Computed values

Crystal & Space group & Case & Theory & Remark & Result \\
\hline
amorphous oxide with a metal composition of In:Ga:Zn = 2:2:1 & - & O atom (bonded to 1 In, 1 Ga and 1 Zn at 1.78 to 2.16 Å), no defects, quench #4 & r²SCAN with semicore states & such values missed their lab check; a learned potential made the glass & nuclear quadrupole coupling constant C_Q of ¹⁷O -3.44 MHz \\
reaction Ti(N(CH3)2)2Cl* → Ti(N(CH3)2)Cl* + N(CH3)2* on Si-terminated C49-TiSi2(021) (axes a < c < b) & - & - & harmonic transition-state theory on rev-vdW-DF2 & this method missed its lab check on barriers & lg(k$_{fwd}$/s⁻¹) at 200 °C 12.1; lg(k$_{fwd}$/s⁻¹) at 300 °C 12.2; lg(k$_{fwd}$/s⁻¹) at 400 °C 12.4; log10 of the reverse rate constant in s⁻¹ at 300 °C, per site at unit coverages 7.3 \\
gaseous SbCl2(NMe2)⁻ & - & doublet, anion of: dichloro(dimethylamido)antimony & ωB97X-D3(BJ) & - & Hirshfeld spin population on the dimethylamido ligand 0.12 \\
Si dangling bond (backed by two Si and one O) near the interface of SiO2 on Si(001) (model 3) & - & 0.7 Å into the Si from interface 2, total charge 0, reaction: Si• + H2O → Si-OH + H & r²SCAN+rVV10 & one path at one site in one model; the released atom ends up bonded, not free; an end point may not be fully relaxed; not checked against measurements & E$_{TS}$ − E$_{IS}$ 0.06 eV; barrier height for the reverse reaction 1.04 eV; energy of reaction (final minus initial state) -0.97 eV \\
pair of neutral N and Co atoms in vacuum & - & pair energy minus the sum of the isolated-atom energies, lowest state found & scalar-relativistic PBE0 & not checked against measurements & interaction energy at a separation of 0.125 Å 9225.4 eV; interaction energy at a separation of 0.15 Å 6690.1 eV; interaction energy at a separation of 0.2 Å 3801.5 eV; interaction energy at a separation of 0.25 Å 2339.8 eV; interaction energy at a separation of 0.3 Å 1541.3 eV; interaction energy at a separation of 0.35 Å 1070.2 eV \\
sapphire (alumina) & - & zinc substituting for aluminum (ZnAl), charge 0, spin 1/2, about C1 symmetry, nucleus: O with 3 Al at 1.85 to 1.94 Å and 1 Zn at 2.11 Å, 2.6 Å from the atom with the most spin & r²SCAN on HSE06 geometries & in a test radical the isotropic part was over 25% off the all-electron value & Fermi contact hyperfine coupling a$_{iso}$ of ¹⁷O -13.5 MHz; A$_{dip}$(¹⁷O) (A∥ = A$_{iso}$ + 2A_dip) -15.0 MHz \\
amorphous InGaZnO4 (cooled at 3 K/ps) & - & O atom (bonded to 1 In, 1 Ga and 1 Zn; 3.36 Å from the defect) at interstitial H (charge -1; as a hydroxyl; nearest metals Ga at 2.4 Å, In at 2.7 Å, Ga at 2.7 Å, In at 2.9 Å and Ga at 3.2 Å) & LAK on r²SCAN geometries & such values missed their lab check; a learned potential made the glass; it may ionize in a larger cell; metals trap two of the electrons, and in HSE06 such forms are almost never as stable as charge +1 & nuclear quadrupole coupling constant C_Q of ¹⁷O 4.84 MHz \\
pair of neutral H and Cs atoms in vacuum & - & lowest-energy state found, zero impact parameter, as a function of c.m. collision energy & scalar-relativistic ωB97M-V & not checked against measurements & turning-point distance for a collision energy of 1 eV 1.583 Å; turning-point distance for a collision energy of 3 eV 1.421 Å; turning-point distance for a collision energy of 10 eV 1.141 Å; turning-point distance for a collision energy of 30 eV 0.855 Å; turning-point distance for a collision energy of 100 eV 0.580 Å; turning-point distance for a collision energy of 300 eV 0.3729 Å \\
monoclinic hafnium oxide & P2$_{1}$/c, #14 & strontium–carbon complex (SrHf–CO), defect charge -2, O site with CN = 3, C1 point symmetry & PBEsol at r²SCAN's lattice & - & bond length r(C–O) in the defect centre 1.600 Å \\
reaction Ru(cymene)(tmm)(g) + 28/3 HCHO(g) → Ru(s) + 7 C2H2(g) + 28/3 CO(g) + 37/3 H2(g) & - & cymene: p-cymene, tmm: trimethylenemethane & ωB97M-V with measured sublimation enthalpies & this method missed its lab check & enthalpy of reaction at 298 K 15.31 eV \\
bare Mo(110) surface & - & reaction Hf(MeCp)2Me(OMe) → Hf(MeCp)2(OMe)* + Me* (Hf(MeCp)2Me(OMe) = methoxo(methyl)bis(methylcyclopentadienyl)hafnium), slab cell with a surface area of 1.12 nm² & r²SCAN+rVV10 & not checked against measurements & reaction energy before product desorption, relative to the separated reactants, with the surface annealed -3.41 eV \\
IrGa$_{2}$ & Cmcm, #63 & r2SCAN-relaxed structure, a < c < b & HSE06 + Boltzmann transport with a constant mean free path & the same calculation in r2SCAN missed its lab check; the mean Hall coefficient's sign depends on the scattering that is assumed; so anisotropic that a polycrystal's value can lie far from the mean & ordinary Hall effect (OHE) coefficient in a weak a-axis magnetic field at 295 K (negative for electrons) -5.96 ×10⁻¹⁰ m³/C; low-field Hall coefficient R$_{0}$ for H ∥ b at T = 295 K 2.93 ×10⁻¹⁰ m³/C; R$_{H}$ (ordinary, B → 0, B ∥ c, T = 295 K, negative if electron-like) 2.71 ×10⁻¹⁰ m³/C; ordinary R$_{H}$ at 295 K (low-field limit, directional average, negative if electron-like) -0.106 ×10⁻¹⁰ m³/C \\
formation of SiH$_{2}$FSiF$_{3}$ from SiF$_{4}$ and SiH$_{2}$ via gas-phase insertion & - & - & PW6B95-D3(BJ)//ωB97X-D3(BJ) & - & Δ$_{r}$H(298 K) -191.8 kJ mol⁻¹ \\
gaseous RuCpCl & - & name: chloro(cyclopentadienyl)ruthenium & binary-encounter-Bethe (BEB) theory on Hartree-Fock orbitals with an ωB97M-V threshold & not checked against measurements; Hartree-Fock's electronic state may differ from DFT's & k$_{iz}$ (Maxwellian, T$_{e}$ = 2 eV) 7.1e-16 m³/s; k$_{iz}$ (Maxwellian, T$_{e}$ = 3 eV) 4.9e-15 m³/s; k$_{iz}$ (Maxwellian, T$_{e}$ = 5 eV) 2.8e-14 m³/s; k$_{iz}$ (Maxwellian, T$_{e}$ = 10 eV) 1.3e-13 m³/s \\
silicon carbide (SiC) & P6$_{3}$mc, #186 & single Shockley stacking fault (1SSF) (2,4) on the (0001) plane, 6H polytype, Zhdanov symbol read in the direction of the Si-terminated face & r²SCAN & - & dilatation normal to the fault plane 0.00 Å; change in electron potential energy across the fault in the direction of the cation face 0.000 eV \\
indium phosphide (InP) & - & oxygen substituting for phosphorus (OP), total magnetic moment 0 μB for q = +1 and 1 μB for q = 0 & DD-r²SCAN & such barriers missed their lab check, and real ones can be far lower & classical barrier for electron capture at charge state +1 (configuration-coordinate diagram) 0.08 eV; ΔE$_{b}$ for e⁻ capture (Marcus), initial charge state +1 0.08 eV; E$_{b}$ (Marcus), hole capture, q = 0 2.26 eV \\
Al at the coincidence interface of Cu(111) with Si-terminated 3C-SiC(111) & - & one solute atom per 0.72 nm², matched at 13:9 surface cells, rotated by 13.9°, SiC strained by -1.4% and -1.4% & r²SCAN & this method missed its lab check; an idealized interface, with no sites tried inside the SiC; the conductor would break within itself first & ΔW$_{sep}$ per solute atom (Rice-Wang), solute on the Cu fracture surface, negative for embrittlement -0.20 eV; ΔW$_{sep}$ (solute on the Cu fracture surface) -0.04 J/m² \\
amorphous oxide with a metal composition of In:Ga:Zn = 1:3:2 & - & O atom (bonded to 1 In, 2 Ga and 1 Zn; 2.79 Å from the defect) at interstitial H (charge -1; as H on metal; nearest metals In at 1.8 Å, Ga at 2.7 Å, Ga at 2.7 Å, Zn at 2.8 Å and Zn at 2.9 Å) & r²SCAN & such values missed their lab check; a learned potential made the glass; usually not the lowest form at this charge & nuclear quadrupole coupling constant C_Q of ¹⁷O -2.31 MHz; EFG tensor asymmetry 0.31 \\
T-phase (P42/nmc) ZrO$_{2}$ (112) film with 7 layers of metal ions and vacuum on both sides & - & indexed with a = 3.6 Å, b = 3.6 Å, c = 5.2 Å, no adsorbates & one-shot HSE06 on r²SCAN+rVV10 orbitals and geometries & this method missed its lab check; the k-mesh can miss a band edge & ionisation potential from the bulk valence band maximum averaged over the two faces 7.89 eV \\
cubic yttrium oxide & - & hydrogen at an interstitial site (H$_\text{i}$), charge 0, spin 1/2, about C3 symmetry, nucleus: O with 4 Y at 2.26 to 2.32 Å and 1 H at 2.51 Å, 2.51 Å from the atom with the most spin, mean of 3 alike & r²SCAN on HSE06 geometries & this charge is never the stable one; in a test radical the isotropic part was over 25% off the all-electron value & Fermi contact hyperfine coupling a$_{iso}$ of ¹⁷O -15.3 MHz; A$_{dip}$(¹⁷O) (A∥ = A$_{iso}$ + 2A_dip) -9.14 MHz \\
amorphous Ga-Zn oxide (Ga:Zn = 5:1) & - & O vacancy (charge +1; the missing O was bonded to 3 Ga and 1 Zn; nearest metals Ga at 1.6 Å, Zn at 2.2 Å, Ga at 2.5 Å, Ga at 2.5 Å and Ga at 3.2 Å) & HSE06 on r²SCAN geometries & not checked against measurements; a learned potential made the glass; this form is never the stable one in HSE06 & rms EPR linewidth ΔB$_{rms}$ (whole pattern, In, Ga and H hyperfine structure) 138.2 mT; standard deviation σ of the entire In, Ga and H hyperfine pattern in ESR after removing the nucleus with the largest contribution 5.6 mT; spin PR (fraction of the ~170-atom supercell) 0.021 \\
gaseous InH2(OSiMe3)⁺ & - & doublet, cation of: dihydrido(trimethylsiloxo)indium & ωB97X-D3(BJ) & - & charge on the In atom from Hirshfeld population analysis (HPA) 0.72 e; Hirshfeld atomic charge of each terminal H bound to the In centre -0.08 e; Hirshfeld charge on the trimethylsiloxo ligand 0.45 e; Hirshfeld spin on In 0.00; Hirshfeld spin population of each monatomic H ligand on the central In 0; Hirshfeld spin population on the trimethylsiloxo ligand 0.99 \\
O$_{3}$(ads) → O$_{2}$(ads) + O(ads) on Ir(111) at an O precoverage of 5.8 nm⁻² & - & lateral cell area: 1.03 nm² & harmonic transition-state theory on optB88-vdW//rev-vdW-DF2 & the same calculation in rev-vdW-DF2 missed its lab check on clean surfaces' barriers; no saddle was found on the path & log10 of the reverse rate constant in s⁻¹ at 300 °C, per site at unit coverages -1.2; log10(reaction probability per collision from the gas) at 300 °C, site blocking by the layer ignored 0.0 \\
single nickel adatom on suspended monolayer NbS$_{2}$ (1H polytype) without defects & - & at the first-order saddle point of the penetration path & rev-vdW-DF2 & - & sheet deformation energy 3.49 eV \\
reactant complex of the gas-phase oxidative addition RhCp + HCl → RhHCpCl & - & in the S = 1 spin state & ωB97X-D3(BJ) & - & Cl–H separation for the bond that undergoes scission in the reaction 1.28 Å; Cl-H Mayer bond order (bond broken by the reaction) 0.95; Rh-Cl internuclear distance for the bond formed in going from reactants to products 2.47 Å; Rh–Cl Mayer BO (bond made in the reaction) 0.36; Rh-H internuclear distance for the bond formed in going from reactants to products 2.96 Å; Rh–H Mayer BO (bond made in the reaction) 0.00 \\
pair of neutral Mg and Cl atoms in vacuum & - & pair energy minus the sum of the isolated-atom energies, lowest state found & scalar-relativistic Hartree-Fock & not checked against measurements & interaction energy at a separation of 0.125 Å 10380.9 eV; interaction energy at a separation of 0.15 Å 7625.6 eV; interaction energy at a separation of 0.2 Å 4450.1 eV; interaction energy at a separation of 0.25 Å 2797.0 eV; interaction energy at a separation of 0.3 Å 1876.9 eV; interaction energy at a separation of 0.35 Å 1336.0 eV \\
cluster of 3 Sb atoms on W(110) & - & unreacted with the surface & RPBE & the same calculation in r2SCAN+rVV10 missed its lab check & energy of the heaped or upright form less the flat-lying form 2.84 eV \\
amorphous In-Ga oxide (In:Ga = 1:2) & - & O atom (bonded to 2 In and 1 Ga; 3.27 Å from the defect) at interstitial H (charge +1; as a hydroxyl; nearest metals Ga at 2.5 Å, In at 2.6 Å, In at 2.6 Å, In at 2.9 Å and In at 2.9 Å) & r²SCAN & such values missed their lab check; a learned potential made the glass; includes a lasting rearrangement of the glass & nuclear quadrupole coupling constant C_Q of ¹⁷O 5.30 MHz; EFG tensor asymmetry 0.43 \\
rutile MgF2 & P42/mnm & interstitial Li, with the pure elements as reservoirs & r²SCAN with HSE06 band edges & a lower state may be missing; not checked against measurements & formation energy (E$_{F}$ = E$_{g}$/2) -1.99 eV; ground-state defect charge for E$_{F}$ − E$_{V}$ = E$_{g}$/2 1 e \\
amorphous SiO$_{2}$ with 4.1 OH/nm² & - & (tert-butyl)(dimethylamino)dimethylsilane adsorbed, slab cell with a surface area of 1.45 nm² & transition-state theory on ωB97M-V//r²SCAN+rVV10 & not checked against measurements; one patch of a glass that a learned potential made; the slab has a lower form & Arrhenius parameter E$_{a}$ of molecular desorption at 250 °C 0.95 eV; lg(k$_{des}$/s⁻¹), molecular desorption, T = 150 °C 8.0; lg(k$_{des}$/s⁻¹), molecular desorption, T = 250 °C 10.2; lg(k$_{des}$/s⁻¹), molecular desorption, T = 350 °C 11.7; lg(k$_{des}$/s⁻¹), molecular desorption, T = 450 °C 12.7 \\
alpha-silicon nitride & P31c, #159 & gold at an interstitial site (Au$_\text{i}$) & DD-RSH-CAM & a lower state may be missing; a further charge may be stable; this method missed its lab check & upper limit of the stable charge-state range 1 e \\
ordered PbZr$_{0.5}$Ti$_{0.5}$O$_{3}$ & R3m, #160 & vanadium substituting for zirconium & DD-RSH-CAM & this method missed its lab check & upper limit of the stable charge-state range 1 e \\